Computed values

Calculations on a free-standing (100) film of 6 cation layers cut from polar orthorhombic (Pca21) HfO2 (polar axis c, 1×2 cell, bare, doped with 1 Al for Hf and 1 interstitial H per 51 Å² cell, dopants in the second cation layer) with r2SCAN on r2SCAN+rVV10 geometries (remark: not checked against measurements; includes a lasting rearrangement of the host) yield a dissolution energy of aluminium from α-alumina and H2O, with monoclinic HfO2 as by-product of -0.341 eV per Al and a doping-induced change in the vacuum level difference (dopant-side surface minus opposite surface) of 0.24 eV.

Calculations on a vacuum-separated ZrO2 (100) slab containing 6 cation planes and constructed from the non-centrosymmetric orthorhombic structure (space group Pca2_1) (polar axis c, 1×2 cell, bare, doped with 1 Al for Zr and 1 interstitial H per 51 Å² cell, dopants in the second cation layer) with LDA on r2SCAN+rVV10 geometries (remark: not checked against measurements; the doped film is only metastable) yield a dissolution energy of aluminium from α-alumina and H2O, with monoclinic ZrO2 as by-product of 0.001 eV per Al and a doping-induced change in the vacuum level difference (dopant-side surface minus opposite surface) of -0.30 eV.